{"formula": "GaAs (gallium monoarsenide)", "case": "Si substitutional on As complexed with the As vacancy, total magnetic moment 0 μB for q = +2 and 1 μB for q = +1", "xc": "HSE06 + one-dimensional multiphonon theory", "remark": "one charge is never the lowest (negative U); such values missed their lab check badly, and real capture can be far faster", "hole capture cross section by direct multiphonon emission at 300 K for the defect in charge state +1 [cm²]": 2.7e-16, "hole capture cross section by direct multiphonon emission at 150 K for the defect in charge state +1 [cm²]": 2e-16, "hole capture cross section by direct multiphonon emission at 450 K for the defect in charge state +1 [cm²]": 2.7e-16, "Cp (300 K, direct multiphonon capture, defect charge q = +1 before capture) [cm³/s]": 4.1e-09, "thermal activation energy of σp near 300 K, hole capture by the defect in charge state +1 [eV]": 0.00}
{"formula": "amorphous Ga-Zn oxide (Ga:Zn = 2:1)", "case": "Ga atom (neighbours O at 1.88, 1.92, 1.99 and 2.00 Å; nearest metal Ga at 2.91 Å; 1.65 Å from the defect) with the most spin in its sphere at an O vacancy (charge +1; the missing O was bonded to 2 Ga and 1 Zn; nearest metals Ga at 1.6 Å, Zn at 1.8 Å, Ga at 3.1 Å, Zn at 3.3 Å and Ga at 3.5 Å)", "xc": "r2SCAN", "remark": "a learned potential made the glass; this form is never the stable one in HSE06", "s-orbital spin population in the atom's PAW sphere [electrons]": 0.114, "l = 1 projected spin population in the atom's PAW augmentation sphere [electrons]": 0.082, "atomic d spin population ρd within the PAW radius [electrons]": 0.007}
{"formula": "amorphous In-Zn-O with In:Zn = 1:2", "case": "O atom (neighbours Zn at 1.95 Å (which has 5 O), Zn at 1.95 Å (4 O), Zn at 2.01 Å (5 O), In at 2.11 Å (5 O); 3.52 Å from the defect) at an O vacancy holding one H (charge +1; as H on metal; the missing O was bonded to 1 In and 3 Zn; nearest metals Zn at 1.7 Å, Zn at 2.0 Å, Zn at 2.3 Å, In at 2.8 Å and In at 3.1 Å)", "xc": "LAK on r2SCAN geometries", "remark": "such values missed their lab check; a learned potential made the glass; includes a lasting rearrangement of the glass", "C_Q(¹⁷O) [MHz]": -2.21, "quadrupole asymmetry parameter η": 0.81}
{"formula": "InSb (F-43m) with Sc replacing 3.12% of the In atoms (4.5×10²⁰ cm⁻³)", "case": "regular array of uncharged dopant atoms, r2SCAN+rVV10-optimized cell of the undoped host, spin-orbit effects omitted", "xc": "r2SCAN", "remark": "the same calculation in HSE06 missed its lab check", "theoretical Eg(doped) − Eg(undoped), taken between host-like band edges [eV]": 0.166}
{"formula": "Ge (germanium)", "sg": "No. 227", "case": "periodically ordered alloy containing 1 S_Ge per 16 Ge lattice sites, charge-neutral Ge15S cell with F-43m symmetry, sheared on the (111) plane in the [11-2] direction, remaining stresses relaxed to zero", "xc": "r2SCAN", "length of the most stretched Ge–S bond at 17.5% shear strain [Å]": 2.669, "length of the most stretched Ge–S bond at 21% shear strain [Å]": 2.688, "length of the most stretched Ge–S bond at 24.5% shear strain [Å]": 2.713, "length of the most stretched Ge–S bond at 26.2% shear strain [Å]": 2.767, "length of the most stretched Ge–S bond at 28% shear strain [Å]": 2.840, "length of the most stretched Ge–S bond at 29.8% shear strain [Å]": 2.922}
{"formula": "amorphous In-Ga-Zn oxide (In:Ga:Zn = 2:1:1)", "case": "O atom (bonded to 3 In and 1 Zn; 3.07 Å from the defect) at an O vacancy holding two H (charge 0; as two H on metals; the missing O was bonded to 3 In; nearest metals In at 1.9 Å, In at 2.1 Å, In at 2.3 Å, In at 3.1 Å and Ga at 3.4 Å)", "xc": "HSE06 on r2SCAN geometries", "remark": "such values missed their lab check; a learned potential made the glass", "C_Q(¹⁷O) [MHz]": -1.83}
{"formula": "tetragonal Al3Zr (zirconium trialuminide)", "sg": "No. 139", "case": "free-standing [110] NW (diameter 0.48 nm), D0_23, 6-atom axial repeat (Al4Zr2)", "xc": "r2SCAN", "remark": "magnetic here, unlike the bulk, perhaps spuriously", "mean change in bond length after relaxation, relative to the as-cut structure [%]": -1.6, "maximum transverse internuclear separation d_max in the wire [Å]": 3.5}
{"formula": "ZrSiO4", "sg": "I41/amd", "case": "Al on Si's site next to P on Si's site, charge 0, atom: Al with 4 O at 1.72 to 1.73 Å, part of the defect", "xc": "HSE06 ΔSCF on r2SCAN geometries", "remark": "such values missed their lab check, which had only other elements", "ΔEB(Al 2p) relative to Al_Si (q = -1) [eV]": 0.27}
{"formula": "protolytic elimination of HF from PtF6 + HCl to form PtClF5 in the gas phase", "xc": "ωB97M-V//ωB97X-D3(BJ)", "ratio of the Eckart tunneling-corrected to the uncorrected rate constant for the highest TS at 100 °C": 1, "ratio of the Eckart tunneling-corrected to the uncorrected rate constant for the highest TS at 200 °C": 1, "ratio of the Eckart tunneling-corrected to the uncorrected rate constant for the highest TS at 300 °C": 1, "ratio of the Eckart tunneling-corrected to the uncorrected rate constant for the highest TS at 400 °C": 1}
{"formula": "amorphous In-Ga-Zn-O (In:Ga:Zn = 3:1:2)", "case": "O atom (bonded to 1 In and 2 Ga; 3.63 Å from the defect) at two interstitial H from a split H2 (charge 0; as one H on metal and a hydroxyl; the metals nearest to either H are Zn at 1.6 Å, Zn at 1.9 Å, Ga at 2.3 Å, Zn at 2.5 Å and In at 2.7 Å)", "xc": "HSE06 on r2SCAN geometries", "remark": "such values missed their lab check; a learned potential made the glass; includes a lasting rearrangement of the glass", "C_Q(¹⁷O) [MHz]": 5.84}
{"formula": "aminated monoclinic HfO2(001) bearing 3.8 μ-NH2 and 3.8 μ-OH per nm²", "case": "band of the symmetric N-H stretch of weakly hydrogen-bonded NH2 bonded to two Hf (one mode per cell) at the reacting site after the step N-H* + MoO2Cl2 → N-MoO2Cl* + HCl, lateral cell size 1.1 nm²", "xc": "PBEsol", "remark": "such values missed their lab check in r2SCAN+rVV10; the product may have lower forms", "harmonic vibrational wavenumber ν̃ [cm-1]": 3337}
{"formula": "Ir(acac)(CO)2* → Ir(CO)2* + acac* step on iridium (211) precovered with 4.4 Al per nm²", "case": "1.82 nm² cell, acac: acetylacetonate", "xc": "harmonic transition-state theory on RPBE//rev-vdW-DF2", "remark": "no saddle, as the path falls straight to the products; may be too fast, as any rise to the separated fragments isn't counted", "log₁₀ of the surface reaction probability per collision from the gas phase at 300 °C": 0.0}
{"formula": "HfZrO4 (hafnium zirconate)", "sg": "No. 7", "case": "W substitutional on Hf complexed with the Hf vacancy, polar orthorhombic phase, Hf and Zr in alternate (001) planes, charge -3, spin 1/2, about C1 symmetry, nucleus: Zr with 7 O at 2.03 to 2.26 Å, 3.42 Å from the atom with the most spin", "xc": "DD-PBE0 on HSE06 geometries", "remark": "hardly checked against measurements for such a metal; the isotropic part lacks core polarization", "⁹¹Zr anisotropic hyperfine coupling constant b (A∥ = a + 2b) [MHz]": -0.68}
{"formula": "Si(100)-(2×1), with one H on each dimer atom", "case": "etch step (*Si)2(*SiH)Si(OH) + H2O2(g) → (*Si)(*SiH)Si(OH)2 + *Si(OH) (H2O2 breaking the Si-Si back bond), 1.18 nm² cell", "xc": "r2SCAN+rVV10", "zero-point contribution to the adsorption energy of the reactant [eV]": 0.08, "ZPE(product) − ZPE(separated reactants) [eV]": 0.07}
{"formula": "gas-phase dissociative ionization e⁻ + Mg(EtCp)(OH) → Mg(OH)⁺ + EtCp + 2 e⁻", "xc": "r2SCAN-D4//ωB97X-D3(BJ)", "remark": "not checked against measurements", "thermochemical threshold Eth(0 K) [eV]": 10.74}
{"formula": "reaction AlH2(hfac)* → AlH(hfac)* + H* on Al/Cu-terminated θ-CuAl2(101)", "case": "hfac: hexafluoroacetylacetonate", "xc": "rev-vdW-DF2", "remark": "this method missed its lab check; the barrier may be too low, as DFT didn't follow the whole path", "activation energy (Ea) relative to the adsorbed reactant state [eV]": 0.39, "transition-state energy relative to the gas-phase reactant [eV]": -1.63}